DFT results

| formula | space group | case | functional | remark | result |
|---|---|---|---|---|---|
| a 6-atom Nb cluster on Mo(110) | - | lowest form found, unreacted with the surface | r2SCAN+rVV10 | this method missed its lab check | binding energy per atom relative to isolated adatoms (positive = bound) 0.59 eV; detachment energy of one atom to an isolated adatom 0.96 eV; excess energy per atom relative to the bulk metal 0.16 eV; mean adsorption energy per atom relative to free atoms (positive = exothermic) 6.60 eV; energy cost of dividing into two surface-bound clusters with 4 and 2 atoms 0.86 eV; energy cost of dividing into two surface-bound clusters with 3 and 3 atoms 1.04 eV |
| extra O atom at an interstitial site near the amorphous HfO₂/amorphous InGa₃Zn₂O₈ interface | - | 3.1 Å deep in the a-HfO₂ layer measured from interface 1, with bonds to 1 Hf and 2 O when charged +2, and to 4 Hf when charged -2 | HISS | one site in one model; the defect moves or rebonds away from this site; its depth differs with its charge; the same calculation in HSE06 missed its lab check | defect effective U parameter centered on charge state +1 0.29 eV |
| Lu-doped layered hexagonal GaN (33.3% of cation sites, layers held flat) | - | epitaxial constraint: wurtzite-phase (0001), biaxial strain +1%, single quasirandom configuration, Ga₃₂Lu₁₆N₄₈ | HSE06 on r2SCAN+rVV10 geometries | this method missed its lab check | calculated electronic band gap (counting any defect levels) 2.6 eV |
| amorphous indium-gallium oxide (1:2 In:Ga) | - | O atom (bonded to 2 In and 1 Ga; 3.86 Å from the defect) at interstitial H (charge +1; as a hydroxyl; nearest metals Ga at 2.4 Å, Ga at 2.5 Å, In at 2.6 Å, Ga at 2.9 Å and In at 3.3 Å) | r2SCAN meta-GGA | not checked against measurements; a learned potential made the glass; includes a lasting rearrangement of the glass; without the cell's charged background, about 0.2 eV higher per unit of positive charge; with the core hole its sign may differ | O 1s binding energy shift in the initial-state approximation, relative to the O mean in the pristine film -0.49 eV; initial-state contribution to the O 1s binding energy shift, referenced to the same atom with no defect present -0.07 eV |
| interstitial O near the interface of amorphous HfO2 on amorphous Al2O3 | - | 1.5 Å into the amorphous Al2O3 from interface 1, bonded to 2 O at charge +2, bonded to 2 Al + 1 Hf at charge -2 | r2SCAN meta-GGA | one site in one model; not converged with the cell's size; the same calculation in HSE06 missed its lab check | defect effective U parameter centered on charge state 0 2.38 eV; defect effective U parameter centered on charge state -1 -1.09 eV |
| bare tetragonal W2N(001), of the β-Mo2N type | - | ordered monolayer of the amine C12H27N (R-NH2 → RNH2*, R = dodecyl) | optB88-vdW on rev-vdW-DF2 geometries | not checked against measurements; the uncoated surface has a lower, rebuilt form; a small difference, which magnifies errors | differential reaction energy per molecule from 3.64 to 5.46 molecules/nm² (negative = favorable) -2.4 eV |
| (0001) face of beta-Si₃N₄ bearing 6.0 OH and 6.0 NH species per square nanometre | - | C atom (in C16H40N4Ta, which has no bond to the surface; bonded to 2 H, N and C; one of 6 alike) of reacted Ta(NtBu)(NEt2)3 (turned into C16H40N4Ta (with H from the slab, with no bond to the surface)), coverage 0.67 × 10¹⁴ cm⁻² | PBEsol ΔSCF on r2SCAN+rVV10 geometries | its lab check passed, but had no case like this; the surface is metastable, as it has a lower form; other products may be lower | C 1s binding energy (referenced to the vacuum level of the adsorbate-free surface, calibrated to one measured line) 291.60 eV |
| B1 lead monosulfide | - | silicon interstitial | DD-RSH-CAM | a lower state may be missing; spin-orbit coupling matters here, and is left out; this method missed its lab check | E(4+/2+) - E_VBM 0.48 eV; E_CBM - E(4+/2+) 0.11 eV |
| zinc- and titanium-codoped wurtzite AlN, with 16.7% and 16.7% of cation sites occupied, respectively | - | (0001) film with εxx = εyy = +2% in the film plane, one Al₃₂Zn₈Ti₈N₄₈ SQS supercell, all dipoles reversed together via the layered hexagonal structure | HSE06 on r2SCAN+rVV10 geometries | not checked against measurements | switching barrier Eb 204.9 meV per formula unit |
| a Ga vacancy near the interface of pseudomorphic Al0.5Ga0.5N on GaN(0001) | - | 1.0 Å into the Al0.5Ga0.5N from interface 2, the N face, (000-1), of GaN against Al0.5Ga0.5N, at a site bonded to 4 N | HSE06 hybrid DFT | one site in one model; the defect moves or rebonds away from this site; this method missed its lab check | isotropic 14N hyperfine parameter at the most spin-polarized atom in charge state +4 28.3 MHz |
| amorphous In-Ga-Zn oxide (In:Ga:Zn = 2:3:1) | - | In atom (with a share of the trapped electrons; neighbours O at 2.07, 2.12 and 2.17 Å; nearest metal In at 2.77 Å; 1.47 Å from the defect) at an O vacancy with one H 2.6 Å away (charge -1; as H on metal; the missing O was bonded to 3 In; the metals nearest to the vacant site are In at 1.5 Å, In at 2.0 Å, In at 2.3 Å, Ga at 3.1 Å and Zn at 3.2 Å) | r2SCAN meta-GGA | a learned potential made the glass; metals trap two of the electrons, and in HSE06 such forms are almost never as stable as charge +1 | gain ΔNs in sphere-integrated s-state occupation, referenced to the same atom in the defect-free system 0.14 |
| hydroxylated (-111) surface of monoclinic ZrO₂ with 4.5 bridging OH groups per nm² | - | C atom (bonded to 3 H and C) of intact adsorbed BuNH2, coverage 0.75 × 10¹⁴ cm⁻² | r2SCAN on r2SCAN+rVV10 geometries | a bond of the surface opens | ground-state q_Bader(C) 0.07 e; final-state partial charge on C from Bader analysis, including the charge of the core hole -1.10 e; change in adsorbate Bader electron population from the ground state to the core-hole state (overestimates electron transfer) 0.07 |
| adsorbate-free InP(110) | - | band of the rock of CH3 bonded to Si (the highest in wavenumber of 4 such; one mode per cell) at the reacting site after the step SiMe3(NMe2) → SiMe3* + NMe2*, in-plane cell area of 1.5 nm² | rev-vdW-DF2 | the product may have lower forms | ω_harm 862 cm⁻¹ |
| α-aluminum(III) oxide | - | silicon–silicon defect pair (Si_Al–Si_Al), charge state -1, total spin 1/2, approximate point group C3 | PBEsol on HSE06 geometries | this charge is never the stable one | integrated spin density summed over all Al sites 0.07 electrons; integrated spin density summed over all O sites 0.44 electrons; integrated spin density summed over all Si sites 0.49 electrons |
| N_O near the interface of the SiO₂-capped polar faces of Al₀.₂₅Ga₀.₇₅N | - | amorphous SiO₂ on Al₀.₂₅Ga₀.₇₅N(000-1) (N face), interface no. 2, 1.2 Å from the interface into the SiO₂, site with 2 Si nearest neighbours | HSE06 hybrid DFT | one site in one model; a metastable level; this method missed its lab check | vertical CTL from q = 0 to q = -1 with respect to the Al₀.₂₅Ga₀.₇₅N VBM 2.68 eV; E_relax after vertical transition (0 → -1) 0.85 eV; vertical CTL from q = -1 to q = 0 with respect to the Al₀.₂₅Ga₀.₇₅N VBM 1.03 eV; E_relax after vertical transition (-1 → 0) 0.81 eV; 1D configuration coordinate offset ΔQ, charge states 0/-1 2.0 amu^½ Å |
| the reaction Ni(CO)2* → Ni(CO)* + CO* on Si-terminated NiSi2(111) precovered with 15.6 Ni per nm² | - | 1.15 nm² cell | rev-vdW-DF2 | this method puts whole depositions too far uphill | energy of reaction with all species adsorbed separately 0.20 eV |
| Hf_Ti defect at a depth of 0.6 Å in Si/Ti-terminated C54-TiSi₂(131) | - | shortest axis a, longest axis c | BEEF-vdW on rescaled rev-vdW-DF2 geometries | the same calculation in rev-vdW-DF2 missed its lab check on pure metals | ΔE_sub (Hf from Hf(s), Ti to Ti(s)) 0.33 eV; segregation energy relative to the equivalent site 4.6 Å below the surface (negative if this site is favored) -0.05 eV |
| B4 zinc monoxide | - | substitutional technetium impurity at the zinc site, global-minimum configuration found for each charge state | HSEsol | not checked against measurements | Ω_rel for q = +1 with EF at the valence-band maximum 9.8 Å³; relaxation volume in charge state +1 with the Fermi level at the conduction band minimum 12.1 Å³; dΔE_f/dε for (001) in-plane biaxial strain (positive in tension), q = +1, εF = 0 at the VBM -208 meV/%; strain sensitivity of the defect formation energy under [100] uniaxial tensile stress, signed minimum over orientations (q = +1, Fermi level at VBM) -84 meV/%; formation energy change per unit tensile strain under [100] uniaxial stress, highest value over orientations, q = +1, EF at the valence band maximum -44 meV/% |
| interstitial oxygen under the surface of ferromagnetic cobalt(0001) | - | weakest-bound O at 4.2 atoms/nm² (2/cell), most stable site at 2.15–4.3 Å depth, others still adsorbed | RPBE on rescaled rev-vdW-DF2 geometries | the same calculation in rev-vdW-DF2 missed its lab check on pure metals | energy with respect to surface-adsorbed O 2.54 eV |
| amorphous gallium-zinc oxide (1:1 Ga:Zn) | - | Zn atom (bonded to 4 O; 3.68 Å from the defect) at an O vacancy (charge 0; the missing O was bonded to 3 Ga; nearest metals Ga at 1.6 Å, Ga at 1.7 Å, Ga at 2.4 Å, Zn at 3.0 Å and Zn at 3.4 Å) | HSE06 on r2SCAN geometries | such values missed their lab check; a learned potential made the glass; the sign means little, as η is near 1 | ⁶⁷Zn quadrupole coupling constant (C_Q) 28.8 MHz |
| an extra Ir atom in organosilicate glass (SiCOH) with one methyl group to three Si | - | Fermi level at mid-gap | HSE06 on r2SCAN geometries | not checked against measurements; the glass is a bond-switching model | stable charge state q 0.00 e |
| cubic calcium difluoride | Fm-3m | lanthanum–fluorine defect pair (La_Ca–Fᵢ), charge state 0 | r2SCAN meta-GGA | - | Bader atomic charge at a single F site (distance to defect centre: 1.2 Å) -0.82 e; mean Bader charge on 4 F atoms at 2.1 Å from the defect centre -0.82 e; mean Bader charge on 2 Ca atoms at 3.0 Å from the defect centre 1.70 e; mean Bader charge on 4 F atoms at 3.3 Å from the defect centre -0.84 e; mean Bader charge on 4 F atoms at 3.4 Å from the defect centre -0.84 e |
| atomic H adsorbed on Si-terminated MnP-type RhSi(011) (axes b < a < c) precovered with 4.4 CH2CHCH2 per nm² | - | in-plane cell area 1.58 nm² | r2SCAN+rVV10//rev-vdW-DF2 | the same calculation in rev-vdW-DF2 missed its lab check on clean surfaces | ΔE_form, H₂(g) reference -0.52 eV; E_ads − E_ads(clean surface), positive if weaker -0.15 eV |
| Hf₀.₅Zr₀.₅O₂:Sc,W (12.5 and 6.25 cat%, respectively) in the monoclinic P21/c phase | - | fully relaxed, single Hf₁₃Zr₁₃Sc₄W₂O₆₄ SQS | r2SCAN meta-GGA | - | ⟨ε^S⟩, static relative permittivity 19.9; ε_min^S (static, smallest principal value) 16.1; middle principal static relative permittivity at fixed strain 20.7; maximum principal static dielectric constant, strain-clamped 22.9 |